Relaxed structures from a DFT study of a Si vacancy near the interface of ZrO2/SiO2 on Si(001)

They can include metastable forms and reference structures, such as a clean host or a free molecule. Learned potentials proposed many of the starting structures, and made any amorphous part.

A periodic cell (H4O130Si121Zr33, charge -4), relaxed in r2SCAN:
288
Lattice="10.8885 0 0 0 10.8885 0 1.0815 -0.3679 38.1182" pbc="T T T"
O 2.911 2.682 0.191
Si 4.087 3.811 0.348
O 8.377 8.078 0.257
Si 9.521 9.234 0.339
Si 2.061 7.001 0.43
Si 1.647 1.689 0.478
Si 4.161 9.338 0.492
Si 7.555 1.763 0.627
Si 7.263 6.936 0.573
Si 9.228 3.543 0.674
Si 0.308 8.104 1.613
Si 2.879 0 1.685
Si 5.72 2.73 1.729
Si 8.528 -0.015 1.775
Si 3.082 5.419 1.783
Si 5.69 8.151 1.822
Si 0.155 2.728 1.911
Si 8.377 5.353 1.881
Si 4.324 1.31 3.065
Si 1.615 4.112 3.139
Si 9.873 6.754 3.093
Si 1.593 9.478 3.088
Si 7.092 9.533 3.121
Si 6.966 4.077 3.223
Si 4.389 6.762 3.205
Si 9.831 1.261 3.251
Si 2.975 2.688 4.442
Si 8.465 8.128 4.436
Si 8.391 2.676 4.492
Si 2.973 8.137 4.501
Si 5.668 10.822 4.495
Si 5.688 5.43 4.617
Si 0.328 5.46 4.558
Si 0.302 10.798 4.555
Si 7.025 1.324 5.83
Si 9.783 4.06 5.824
Si 1.655 1.316 5.861
Si 4.266 4.043 5.872
Si 7.1 6.831 5.872
Si 4.372 9.406 5.935
Si 9.801 9.454 5.868
Si 1.728 6.764 5.965
Si 3.004 -0.048 7.237
Si 8.398 -0.033 7.157
Si 0.247 2.7 7.179
Si 5.682 2.712 7.171
Si 8.412 5.413 7.195
Si 0.28 8.109 7.24
Si 3.166 5.458 7.399
Si 5.678 7.963 7.388
Si 9.696 1.382 8.506
Si 1.586 4.117 8.504
Si 6.795 4.293 8.502
Si 7.032 9.532 8.518
Si 4.323 1.392 8.569
Si 9.735 6.804 8.581
Si 1.685 9.417 8.598
Si 4.976 6.155 9.232
Si 11.073 -0.038 9.849
Si 8.234 2.815 9.814
Si 5.688 0.016 9.894
Si 2.945 2.813 9.878
Si 11.108 5.45 9.908
Si 3.158 7.975 9.93
Si 8.339 8.188 9.919
Si 6.72 6.851 11.015
Si 1.518 1.42 11.08
Si 4.3 4.358 11.082
Si 9.61 4.132 11.176
Si 4.312 9.559 11.242
Si 6.978 1.429 11.277
Si 1.563 6.862 11.258
Si 9.669 9.575 11.277
Si 2.906 0.129 12.408
Si 10.992 2.702 12.429
Si 8.158 5.533 12.43
Si 5.581 2.87 12.534
Si 2.918 5.528 12.624
Si 5.669 8.221 12.643
Si 11.051 8.21 12.585
Si 8.283 0.021 12.697
Si 1.457 4.08 13.727
Si 9.586 6.849 13.842
Si 1.618 9.637 13.751
Si 4.229 1.413 13.872
Si 9.738 1.37 13.942
Si 6.934 4.183 13.962
Si 4.217 6.955 14.054
Si 6.963 9.538 14.171
Si 10.811 5.239 15.011
Si 2.569 2.558 15.067
Si 0.518 0.217 15.172
Si 8.634 3.028 15.152
Si 3.249 8.821 15.21
Si 5.042 10.49 15.204
Si 5.806 5.801 15.325
Si 8.19 7.884 15.464
O 1.544 1.407 15.631
O 9.737 4.147 15.665
O 7.008 6.808 15.796
H 0.67 5.935 16.086
O 3.021 3.355 16.416
O 8.046 2.283 16.486
H 5.292 0.047 16.608
O 11.154 10.276 16.573
O 2.458 8.686 16.679
O 5.117 5.397 16.752
O 8.892 8.113 16.948
Si 1.253 9.387 17.531
Si 7.815 2.739 18.021
Si 2.546 3.413 17.961
O 6.416 3.554 18.038
O 9.992 5.94 18.008
O 1.022 4.014 18.061
Si 5.27 4.685 18.185
Si 9.756 7.533 18.207
O 11.201 8.266 18.221
O 9.192 3.49 18.477
O 2.618 1.933 18.582
Si 10.459 4.518 18.649
O 3.768 4.249 18.653
O 1.942 10.289 18.679
O 7.5 1.462 18.93
O 5.867 5.633 19.355
Si 2.038 0.774 19.535
O 8.995 7.776 19.642
O 11.42 1.255 19.92
O 6.62 10.093 19.973
Si 7.524 0.533 20.245
O 10.684 4.739 20.223
O 9.11 0.212 20.471
O 2.925 0.583 20.86
Si 6.324 5.229 20.867
Si 10.364 1.003 21.097
O 7.781 4.568 21.067
Si 9.176 8.016 21.253
Zr 5.879 8.864 21.348
O 4.04 8.18 21.401
O 5.269 4.142 21.484
O 7.054 1.241 21.609
O 6.299 6.662 21.63
O 10.384 8.938 21.614
O 3.227 5.73 21.695
Zr 9.664 4.459 21.846
O 9.985 2.397 21.891
O 7.83 8.584 22.044
O 9.308 6.596 22.093
O 2.825 3.142 22.187
Si 3.869 4.358 22.24
O 1.57 7.672 22.227
Si 3.087 7.229 22.307
O 11.024 0.271 22.386
O 5.264 10.314 22.627
Zr 3.183 0.961 22.806
O 11.244 4.785 23.162
Zr 0.73 9.207 23.183
Zr 7.568 6.689 23.402
O 2.598 9.962 23.372
Zr 6.594 0.924 23.537
O 4.873 1.989 23.609
O 1.607 1.784 23.797
O 3.842 4.575 23.903
O 6.425 5.061 23.929
O 3.54 7.251 23.92
Zr 10.424 1.535 24.023
O 8.4 2.055 24.045
O 8.818 4.89 23.985
Zr 1.83 3.813 24.165
O 5.978 7.696 24.237
Zr 4.617 9.335 24.505
Zr 10.405 6.02 24.777
O 11.447 7.846 24.763
O 6.534 10.22 24.83
O 8.758 7.468 24.859
O 10.652 10.632 24.852
Zr 7.472 3.653 25.136
Zr 4.978 5.99 25.056
O 3.759 0.367 25.179
O 10.973 3.079 25.311
O 1.376 5.468 25.465
O 6.534 1.751 25.584
Zr 4.484 2.26 25.768
O 2.664 3.089 25.967
O 5.559 4.071 26.08
O 3.501 8.649 26.08
Zr 2.009 7.281 26.203
O 6.709 6.296 26.443
O 3.703 6.043 26.64
O 9.851 6.022 26.695
O 8.608 9.76 26.659
Zr 6.62 -0.216 26.817
Zr 8.317 7.642 26.877
Zr 10.488 10.416 26.91
O 7.995 3.754 27.04
O 1.555 0.798 27.054
O 1.233 9.123 27.084
Zr 3.146 10.414 27.054
O 9.971 1.481 27.16
Zr 0.959 2.713 27.213
O 4.747 1.061 27.484
O 6.585 8.766 27.726
Zr 6.512 4.958 28.005
O 1.762 6.774 28.232
O 9.972 7.955 28.18
O 7.29 1.136 28.318
O 10.41 3.923 28.344
Zr 8.887 2.476 28.532
O 2.274 3.727 28.469
Zr 3.37 5.451 28.638
O 4.905 3.761 28.666
O 8.064 6.161 28.69
Zr 10.011 5.882 28.867
O 5.195 6.438 28.993
O 2.838 9.601 29.045
O 10.601 10.352 29.076
Zr 11.713 8.543 29.16
Zr 5.619 1.901 29.294
Zr 5.837 8.342 29.538
O 0.888 1.882 29.596
O 7.306 3.469 29.57
O 5.416 10.471 29.767
O 3.751 1.486 30.072
O 11.025 6.995 30.339
Zr 2.368 2.95 30.378
O 9.233 1.854 30.471
O 2.862 5.122 30.549
O 7.427 8.188 30.607
Zr 3.619 10.336 30.694
Zr 10.888 0.498 30.787
O 9.577 4.627 30.975
O 4.505 8.501 31.148
O 0.988 9.393 31.094
O 5.871 2.496 31.443
Zr 7.932 3.237 31.564
O 1.982 0.884 31.829
O 1.09 3.678 31.902
Si 10.608 4.493 32.194
Si 7.726 8.423 32.169
O 3.558 3.399 32.264
O 7.118 4.951 32.302
Zr 11.19 7.898 32.348
O 9.889 0.082 32.52
O 2.449 7.224 32.471
O 9.193 7.9 32.48
O 7.451 9.975 32.531
Si 4.872 2.604 32.718
Zr 2.547 5.185 32.659
O 11.252 5.827 32.834
O 7.835 1.727 32.873
O 3.226 9.85 32.94
O 6.551 7.6 33.022
Si 8.414 0.256 33.146
O 4.291 1.136 33.132
Si 2.778 0.493 33.202
O 4.781 5.942 33.203
Zr 4.114 7.975 33.187
O 9.828 3.59 33.333
Si 6.425 5.944 33.334
O 5.471 3.311 34.073
O 11.241 8.71 34.187
O 1.961 0.786 34.536
O 2.455 5.199 34.64
O 8.276 0.059 34.773
O 7.236 5.823 34.753
Si 10.032 3.43 34.976
O 3.442 7.61 35.062
O 11.552 2.872 35.342
O 8.837 2.496 35.505
O 9.682 4.899 35.549
O 9.296 7.452 35.497
O 3.523 2.537 35.573
Si 5.15 2.791 35.598
Si 10.796 8.122 35.611
Si 2 1.938 35.682
Si 8.528 6.043 35.725
Si 2.475 6.44 35.674
Si 7.848 1.235 35.793
O 6.236 1.564 35.751
O 11.856 6.959 35.985
O 5.481 3.78 36.858
O 10.853 9.2 36.858
O 1.922 1.224 37.139
O 2.911 5.856 37.132
O 7.908 5.971 37.226
O 8.19 0.761 37.29
H 5.891 9.548 37.4
H 10.786 3.603 37.462
O 4.173 7.828 38.113

A periodic cell (H4O130Si121Zr33, charge -4), relaxed in r2SCAN:
288
Lattice="10.8885 0 0 0 10.8885 0 1.0815 -0.3679 38.1182" pbc="T T T"
O 2.951 8.325 0.018
O 2.827 2.779 0.187
O 8.278 8.159 0.244
Si 4.006 3.904 0.34
Si 9.432 9.305 0.327
Si 1.961 7.09 0.441
Si 1.572 1.774 0.476
Si 4.056 9.44 0.502
Si 7.472 1.84 0.639
Si 7.163 7.016 0.557
Si 9.14 3.626 0.684
Si 0.192 8.177 1.623
Si 2.797 0.114 1.708
Si 5.635 2.834 1.723
Si 8.45 0.057 1.775
Si 2.997 5.51 1.782
Si 5.591 8.236 1.809
Si 0.074 2.804 1.908
Si 8.258 5.434 1.875
Si 4.229 1.465 3.081
Si 1.52 4.206 3.135
Si 9.713 6.844 3.098
Si 1.5 9.562 3.066
Si 6.991 9.622 3.114
Si 6.875 4.158 3.246
Si 4.306 6.844 3.206
Si 9.753 1.335 3.251
Si 5.591 0.081 4.45
Si 0.223 -0.016 4.549
Si 8.312 2.748 4.5
Si 2.897 2.849 4.502
Si 0.167 5.529 4.506
Si 2.878 8.226 4.47
Si 8.304 8.203 4.485
Si 5.594 5.519 4.644
Si 1.57 1.417 5.841
Si 9.675 4.137 5.847
Si 9.688 9.54 5.847
Si 4.274 9.584 5.834
Si 6.936 1.426 5.852
Si 1.529 6.86 5.854
Si 4.172 4.241 5.993
Si 6.914 6.917 5.981
Si 2.907 0.037 7.194
Si 8.325 0.033 7.16
Si 5.588 2.801 7.215
Si 11.066 2.758 7.18
Si 8.325 5.499 7.24
Si 11.071 8.207 7.195
Si 2.89 5.72 7.406
Si 5.428 8.206 7.39
Si 9.725 1.344 8.513
Si 1.553 4.133 8.511
Si 1.765 9.332 8.509
Si 7.007 9.551 8.52
Si 4.307 1.369 8.566
Si 6.884 4.197 8.598
Si 9.756 6.813 8.58
Si 3.638 7.465 9.229
Si 11.154 10.761 9.784
Si 5.696 -0.003 9.915
Si 8.321 2.725 9.883
Si 2.957 2.788 9.862
Si 11.119 5.431 9.934
Si 5.44 5.645 9.929
Si 8.358 8.166 9.9
Si 1.83 6.786 11.026
Si 4.385 9.27 11
Si 1.605 1.299 11.055
Si 9.716 4.042 11.216
Si 7.056 1.318 11.304
Si 4.357 4.078 11.308
Si 7.012 6.765 11.258
Si 9.777 9.485 11.251
Si 3.03 -0.099 12.268
Si 11.106 2.583 12.426
Si 0.364 8.081 12.454
Si 8.378 5.408 12.594
Si 2.978 5.461 12.613
Si 5.728 8.163 12.634
Si 8.386 -0.094 12.691
Si 5.704 2.669 12.669
Si 1.558 3.977 13.719
Si 1.715 9.536 13.704
Si 4.284 1.194 13.844
Si 9.817 1.28 13.931
Si 9.822 6.782 13.882
Si 7.031 4.07 14.04
Si 4.298 6.871 14.039
Si 7.051 9.443 14.167
Si 2.654 2.425 15.039
Si 0.592 0.108 15.131
Si 10.967 5.131 15.063
Si 8.751 2.928 15.192
Si 3.321 8.718 15.204
Si 5.127 10.354 15.226
Si 5.897 5.735 15.319
Si 8.316 7.806 15.443
O 1.602 1.305 15.612
O 9.856 4.054 15.686
O 7.145 6.705 15.744
H 0.869 5.752 16.151
O 3.106 3.224 16.393
O 8.198 2.159 16.528
O 11.226 10.161 16.529
H 5.357 -0.05 16.619
O 5.173 5.405 16.748
O 2.53 8.6 16.677
O 8.966 8.042 16.948
Si 1.321 9.306 17.518
Si 2.628 3.323 17.939
O 6.533 3.557 17.933
Si 7.899 2.692 18.027
O 10.072 5.87 18.001
O 1.11 3.941 18.069
Si 5.349 4.64 18.151
Si 9.828 7.462 18.207
O 11.273 8.192 18.225
O 9.275 3.427 18.509
O 2.684 1.855 18.585
O 3.86 4.157 18.612
Si 10.547 4.456 18.657
O 1.985 10.228 18.667
O 7.49 1.469 18.971
O 5.919 5.566 19.348
Si 2.076 0.708 19.533
O 9.054 7.712 19.634
O 0.57 1.202 19.909
O 6.639 10.072 19.989
O 10.755 4.702 20.23
Si 7.546 0.509 20.262
O 9.138 0.193 20.454
O 2.945 0.527 20.872
Si 6.354 5.192 20.871
Si 10.395 0.976 21.086
O 7.812 4.536 21.079
Si 9.211 7.982 21.243
O 4.062 8.156 21.424
Zr 5.9 8.844 21.369
O 5.292 4.115 21.495
O 7.095 1.205 21.636
O 6.324 6.633 21.614
O 10.408 8.92 21.602
O 3.25 5.706 21.712
Zr 9.702 4.438 21.837
O 10.015 2.373 21.877
O 7.86 8.551 22.026
O 9.341 6.571 22.096
O 2.845 3.118 22.189
O 1.586 7.652 22.227
Si 3.892 4.331 22.252
Si 3.101 7.206 22.32
O 11.046 0.25 22.383
O 5.276 10.302 22.636
Zr 3.198 0.943 22.813
O 11.261 4.771 23.167
Zr 0.744 9.189 23.179
Zr 7.585 6.669 23.39
O 2.612 9.941 23.385
Zr 6.608 0.907 23.554
O 4.89 1.978 23.607
O 1.62 1.772 23.802
O 3.859 4.547 23.917
O 6.438 5.051 23.935
O 3.534 7.23 23.94
Zr 10.437 1.523 24.015
O 8.414 2.045 24.05
O 8.832 4.875 23.986
Zr 1.839 3.802 24.174
O 5.979 7.688 24.194
Zr 4.62 9.326 24.511
Zr 10.409 6.011 24.782
O 11.45 7.836 24.76
O 6.531 10.207 24.849
O 8.755 7.46 24.855
O 10.652 10.626 24.851
Zr 7.486 3.645 25.137
Zr 4.988 5.987 25.058
O 3.763 0.369 25.176
O 10.979 3.069 25.31
O 1.378 5.459 25.474
O 6.542 1.747 25.59
Zr 4.489 2.269 25.759
O 2.667 3.083 25.98
O 5.57 4.072 26.086
O 3.506 8.649 26.09
Zr 2.013 7.28 26.201
O 6.694 6.318 26.443
O 3.707 6.039 26.641
O 9.848 6.028 26.697
O 8.601 9.768 26.661
Zr 6.61 -0.206 26.833
Zr 8.312 7.653 26.874
Zr 10.482 10.424 26.912
O 7.995 3.769 27.042
Zr 3.138 10.423 27.049
O 1.545 0.803 27.056
O 1.23 9.13 27.077
O 9.96 1.489 27.166
Zr 0.952 2.718 27.221
O 4.738 1.08 27.482
O 6.577 8.777 27.73
Zr 6.503 4.973 28.002
O 1.762 6.787 28.231
O 9.969 7.968 28.172
O 7.279 1.149 28.329
O 10.402 3.936 28.348
Zr 8.878 2.49 28.535
O 2.261 3.74 28.476
Zr 3.365 5.461 28.644
O 4.894 3.783 28.665
O 8.057 6.178 28.683
Zr 10.002 5.895 28.867
O 5.186 6.455 28.999
O 2.826 9.62 29.042
O 10.588 10.364 29.076
Zr 11.706 8.558 29.157
Zr 5.6 1.919 29.294
Zr 5.812 8.364 29.536
O 0.866 1.896 29.593
O 7.29 3.486 29.566
O 5.394 10.496 29.765
O 3.73 1.512 30.073
O 11.013 7.016 30.337
Zr 2.339 2.97 30.387
O 9.216 1.878 30.478
O 2.838 5.143 30.553
O 7.404 8.225 30.604
Zr 3.594 10.364 30.693
Zr 10.864 0.515 30.789
O 9.552 4.658 30.968
O 4.478 8.53 31.148
O 0.972 9.417 31.093
O 5.843 2.529 31.443
Zr 7.906 3.267 31.562
O 1.956 0.916 31.827
O 1.057 3.706 31.907
Si 10.578 4.527 32.192
Si 7.7 8.452 32.168
O 3.523 3.425 32.269
O 7.082 4.982 32.287
Zr 11.163 7.928 32.346
O 9.861 0.109 32.525
O 2.419 7.255 32.471
O 9.164 7.92 32.473
O 7.427 10 32.543
Si 4.844 2.636 32.718
Zr 2.518 5.216 32.664
O 11.224 5.859 32.835
O 7.806 1.757 32.869
O 3.198 9.885 32.942
O 6.517 7.628 33.011
O 4.265 1.169 33.138
Si 8.386 0.287 33.153
Si 2.751 0.528 33.203
O 4.743 5.973 33.196
Zr 4.084 8.009 33.184
O 9.783 3.635 33.33
Si 6.388 5.972 33.319
O 5.435 3.356 34.069
O 11.198 8.757 34.178
O 1.922 0.831 34.529
O 2.42 5.248 34.647
O 7.195 5.853 34.738
O 8.233 0.107 34.782
Si 9.984 3.48 34.974
O 3.407 7.656 35.06
O 11.504 2.922 35.335
O 8.788 2.546 35.502
O 9.248 7.499 35.483
O 3.476 2.587 35.564
Si 5.101 2.847 35.595
O 9.635 4.947 35.55
Si 10.745 8.173 35.601
Si 1.952 1.988 35.672
Si 8.478 6.091 35.716
Si 2.431 6.495 35.675
Si 7.798 1.288 35.795
O 6.186 1.62 35.755
O 11.81 7.016 35.978
O 5.419 3.849 36.848
O 10.786 9.255 36.846
O 1.863 1.284 37.132
O 2.858 5.93 37.143
O 7.837 6.036 37.209
O 8.129 0.828 37.299
H 5.779 9.636 37.4
H 10.694 3.681 37.469

A periodic cell (H4O130Si121Zr33, charge -3, net moment 1 μB), relaxed in r2SCAN:
288
Lattice="10.8885 0 0 0 10.8885 0 1.0815 -0.3679 38.1182" pbc="T T T"
O 2.902 2.687 0.157
O 8.375 8.081 0.221
Si 4.077 3.817 0.339
Si 9.509 9.246 0.329
Si 2.051 7.018 0.433
Si 1.637 1.7 0.467
Si 4.153 9.347 0.486
Si 7.545 1.774 0.623
Si 7.255 6.949 0.561
Si 9.218 3.551 0.665
Si 0.297 8.119 1.609
Si 2.869 0.009 1.676
Si 5.709 2.737 1.722
Si 8.516 -0.008 1.768
Si 3.073 5.426 1.774
Si 5.683 8.16 1.814
Si 0.148 2.737 1.901
Si 8.366 5.363 1.868
Si 4.316 1.315 3.059
Si 1.609 4.117 3.134
Si 9.864 6.76 3.086
Si 1.588 9.487 3.084
Si 7.086 9.538 3.117
Si 9.826 1.265 3.243
Si 6.96 4.083 3.215
Si 4.385 6.766 3.198
Si 2.969 2.692 4.439
Si 8.46 8.133 4.433
Si 8.387 2.68 4.485
Si 2.969 8.14 4.495
Si 5.662 10.828 4.491
Si 5.683 5.434 4.613
Si 0.32 5.466 4.551
Si 0.296 10.805 4.552
Si 7.022 1.327 5.826
Si 9.779 4.062 5.819
Si 1.652 1.319 5.859
Si 4.263 4.046 5.869
Si 7.097 6.834 5.869
Si 4.368 9.409 5.931
Si 9.798 9.456 5.866
Si 1.723 6.766 5.96
Si 3.002 -0.046 7.235
Si 8.394 -0.032 7.156
Si 0.245 2.704 7.178
Si 5.679 2.713 7.169
Si 8.41 5.415 7.193
Si 0.277 8.11 7.238
Si 3.162 5.46 7.396
Si 5.676 7.965 7.385
Si 9.696 1.381 8.505
Si 1.587 4.116 8.506
Si 6.795 4.293 8.501
Si 7.032 9.531 8.52
Si 4.323 1.391 8.569
Si 9.735 6.803 8.581
Si 1.687 9.415 8.597
Si 4.974 6.159 9.226
Si 11.075 -0.04 9.85
Si 8.236 2.813 9.815
Si 5.688 0.014 9.898
Si 2.948 2.811 9.882
Si 11.11 5.449 9.911
Si 3.16 7.971 9.932
Si 8.34 8.185 9.923
Si 6.72 6.845 11.017
Si 1.523 1.413 11.085
Si 4.305 4.355 11.086
Si 9.616 4.124 11.179
Si 4.313 9.554 11.247
Si 6.982 1.426 11.28
Si 1.568 6.857 11.263
Si 9.675 9.571 11.28
Si 2.904 0.117 12.418
Si 11.002 2.696 12.436
Si 8.16 5.523 12.429
Si 5.586 2.865 12.537
Si 2.923 5.524 12.63
Si 5.672 8.216 12.648
Si 11.057 8.206 12.591
Si 8.291 0.018 12.7
Si 1.47 4.073 13.738
Si 9.593 6.834 13.837
Si 1.62 9.627 13.775
Si 4.238 1.402 13.871
Si 9.751 1.361 13.949
Si 6.942 4.172 13.968
Si 4.221 6.951 14.063
Si 6.972 9.533 14.173
Si 10.817 5.23 15.014
Si 2.585 2.546 15.071
Si 0.528 0.213 15.196
Si 8.649 3.019 15.156
Si 3.262 8.82 15.23
Si 5.054 10.485 15.209
Si 5.816 5.795 15.323
Si 8.198 7.87 15.453
O 1.555 1.405 15.648
O 9.745 4.141 15.685
O 7.014 6.802 15.81
H 0.672 5.932 16.089
O 3.057 3.319 16.434
O 8.076 2.263 16.498
H 5.303 0.047 16.613
O 11.178 10.293 16.62
O 2.487 8.706 16.719
O 5.128 5.387 16.756
O 8.916 8.09 16.94
Si 1.272 9.394 17.566
Si 7.834 2.722 18.023
Si 2.575 3.378 17.971
O 6.436 3.536 18.04
O 10.024 5.917 18.025
O 1.046 3.971 18.072
Si 5.284 4.659 18.173
Si 9.78 7.512 18.189
O 11.217 8.258 18.241
O 9.208 3.468 18.509
O 2.663 1.908 18.622
Si 10.486 4.489 18.648
O 3.787 4.231 18.669
O 1.948 10.267 18.756
O 7.493 1.459 18.951
O 5.893 5.596 19.358
Si 2.081 0.764 19.591
O 8.992 7.741 19.628
O 0.587 1.279 19.989
O 6.671 10.056 19.977
Si 7.566 0.514 20.244
O 10.728 4.716 20.228
O 9.158 0.208 20.428
O 2.955 0.582 20.933
Si 6.381 5.183 20.852
Si 10.377 1.003 21.113
O 7.837 4.548 21.108
Si 9.216 7.986 21.221
Zr 5.987 8.787 21.319
O 5.315 4.128 21.511
O 10.432 8.911 21.548
O 7.136 1.171 21.648
O 6.366 6.644 21.58
O 3.3 5.708 21.816
O 10.001 2.389 21.929
Zr 9.75 4.45 21.863
O 4.134 8.201 21.977
O 7.88 8.585 22.043
O 9.34 6.59 22.099
O 2.865 3.128 22.234
Si 3.943 4.309 22.315
O 1.544 7.605 22.259
O 10.956 0.233 22.421
Si 3.023 7.138 22.486
O 5.409 10.249 22.601
Zr 3.185 1.051 22.888
O 11.309 4.784 23.213
Zr 0.682 9.194 23.173
O 2.559 9.919 23.346
Zr 7.602 6.626 23.384
O 5.028 1.962 23.524
Zr 6.646 0.83 23.558
O 1.533 1.779 23.803
O 6.478 5.012 23.946
O 3.928 4.492 23.987
O 8.865 4.875 24.005
Zr 10.409 1.509 24.057
O 8.412 2.01 24.066
O 5.898 7.61 24.125
O 3.352 7.163 24.15
Zr 4.439 9.189 24.177
Zr 1.87 3.757 24.273
Zr 10.449 5.998 24.82
O 11.463 7.823 24.768
O 8.733 7.465 24.853
O 10.622 10.576 24.856
O 6.224 10.14 24.952
O 3.722 0.349 25.063
Zr 7.518 3.611 25.142
Zr 5.049 5.946 25.114
O 10.953 3.086 25.365
O 6.576 1.686 25.597
Zr 4.485 2.288 25.62
O 1.393 5.475 25.574
O 2.649 3.04 26.086
O 5.615 4.056 26.118
Zr 2.139 7.325 26.132
O 3.718 8.789 26.105
O 6.697 6.321 26.462
O 8.555 9.8 26.615
O 9.787 6.023 26.71
O 3.769 6.053 26.664
Zr 6.726 -0.177 26.833
Zr 8.292 7.633 26.861
Zr 10.488 10.388 26.918
O 1.443 0.787 26.991
O 8.009 3.769 27.048
O 1.292 9.137 26.998
Zr 3.051 10.527 26.97
O 9.904 1.451 27.168
Zr 0.92 2.744 27.269
O 4.716 0.89 27.421
O 6.456 8.867 27.696
Zr 6.495 4.931 28.027
O 9.99 8.024 28.092
O 1.86 6.868 28.198
O 7.253 1.152 28.318
O 10.375 3.947 28.352
Zr 8.881 2.494 28.544
O 2.207 3.816 28.497
O 4.876 3.731 28.66
Zr 3.366 5.492 28.66
O 8.039 6.22 28.683
Zr 9.971 5.91 28.862
O 5.219 6.43 29.01
O 2.829 9.689 28.972
Zr 0.867 8.554 29.12
O 10.625 10.361 29.052
Zr 5.573 1.889 29.323
O 0.88 1.902 29.539
Zr 5.781 8.369 29.545
O 7.291 3.484 29.564
O 5.395 10.53 29.842
O 3.694 1.519 30.025
O 11.027 7.021 30.274
Zr 2.34 2.997 30.377
O 9.237 1.871 30.463
O 2.874 5.159 30.562
O 7.399 8.252 30.561
Zr 3.562 10.366 30.677
Zr 10.892 0.513 30.769
O 9.552 4.662 30.95
O 4.425 8.503 31.091
O 1.028 9.406 31.052
O 5.847 2.5 31.424
Zr 7.918 3.257 31.574
O 1.953 0.912 31.81
O 1.06 3.707 31.882
Si 7.714 8.44 32.133
O 3.535 3.414 32.248
Si 10.581 4.528 32.175
O 7.081 4.959 32.281
Zr 11.185 7.934 32.337
O 9.183 7.904 32.405
O 9.879 0.072 32.477
O 2.424 7.244 32.471
O 7.443 9.982 32.526
Si 4.849 2.616 32.709
Zr 2.531 5.206 32.673
O 7.831 1.729 32.839
O 11.232 5.863 32.803
O 3.192 9.868 32.913
O 6.531 7.61 32.964
Si 8.411 0.26 33.133
O 4.265 1.143 33.096
Si 2.751 0.512 33.19
O 4.755 5.966 33.191
Zr 4.086 7.998 33.186
O 9.794 3.622 33.304
Si 6.401 5.962 33.316
O 5.457 3.319 34.054
O 11.205 8.738 34.159
O 1.932 0.804 34.517
O 2.438 5.222 34.637
O 7.219 5.853 34.724
O 8.286 0.08 34.755
Si 10.011 3.455 34.959
O 3.422 7.63 35.042
O 11.534 2.895 35.304
O 3.507 2.548 35.536
O 8.811 2.521 35.47
O 9.665 4.928 35.517
O 9.271 7.479 35.46
Si 5.137 2.797 35.589
Si 10.767 8.151 35.597
O 6.225 1.567 35.717
Si 1.98 1.958 35.67
Si 8.508 6.069 35.71
Si 2.452 6.464 35.676
Si 7.839 1.25 35.782
O 11.831 6.986 35.945
O 5.473 3.786 36.839
O 10.836 9.222 36.84
O 1.904 1.246 37.121
O 2.884 5.882 37.126
O 7.891 5.991 37.205
O 8.186 0.784 37.273
H 10.765 3.6 37.443
H 5.882 9.555 37.39
O 4.168 7.835 38.097
